crystal; case; method; remark; result
a-In-Ga-O (cation ratio In:Ga = 2:1); "O atom (bonded to 3 In and 1 Ga; 3.72 Å from the defect) at an O vacancy holding one H (charge +1; as H on metal; the missing O was bonded to 4 In; nearest metals In at 2.2 Å, In at 2.2 Å, In at 2.4 Å, In at 2.6 Å and In at 3.6 Å)"; HSE06 on r2SCAN geometries; "such values missed their lab check; a learned potential made the glass"; ¹⁷O quadrupolar coupling constant C_Q -1.40 MHz
a-In-Zn-O (cation ratio In:Zn = 2:1); "O atom (neighbours Zn at 1.92 Å (which has 5 O), Zn at 1.94 Å (4 O), In at 2.15 Å (4 O); 3.05 Å from the defect) at an O vacancy holding one H (charge +1; as H on metal; the missing O was bonded to 3 In; nearest metals In at 1.7 Å, In at 2.0 Å, In at 3.3 Å, Zn at 3.5 Å and In at 3.6 Å)"; LAK on r2SCAN geometries; "such values missed their lab check; a learned potential made the glass; includes a lasting rearrangement of the glass"; "¹⁷O quadrupolar coupling constant C_Q 3.18 MHz; electric-field-gradient (EFG) asymmetry η 0.25"